Calculated properties

crystal, space group, case, theory, remark, result
Si3GeC6, Cm, +0.75% biaxial strain in the (100) plane, DFT (r2SCAN), -, "energy relative to the unstrained cell 1.743 meV/atom; mean in-plane stress, positive in tension 3.621 GPa"
ScAlCO, P63mc, -1.6% [1-100] uniaxial strain, PET-MAD-S 1.6 (machine-learned potential), -, "energy relative to the unstrained cell 2.718 meV/atom; uniaxial stress, positive in tension -4.813 GPa"
InP, -, +3.6% shear deformation between [110] and [001], rMS-RPBEl, -, energy relative to the unstrained cell 4.642 meV/atom; shear stress 1.553 GPa
orthorhombic CuTe, -, "(001) biaxial strain, ε = +3%", r²SCAN+rVV10, doubtful, energy relative to the unstrained cell 9.858 meV/atom
ZnGeN2, I-42d, "(001) biaxial strain, ε = -1%", N12, -, "energy relative to the unstrained cell 1.815 meV/atom; mean in-plane stress, positive in tension -2.469 GPa"
AuC2N3, Cmcm, +2.4% biaxial strain in the (001) plane, r²SCAN+D3(BJ), -, "energy relative to the unstrained cell 1.616 meV/atom; mean in-plane stress, positive in tension 0.730 GPa"
RbBeCl3, Cmc21, +1.6% [001] uniaxial strain, PET-OMat-S (machine-learned potential), -, "energy relative to the unstrained cell 0.578 meV/atom; uniaxial stress, positive in tension 0.394 GPa"
AlBN2, R3m, "(0001) biaxial strain, ε = +2%", DFT-PBEsol, -, "energy relative to the unstrained cell 11.04 meV/atom; mean in-plane stress, positive in tension 10.62 GPa"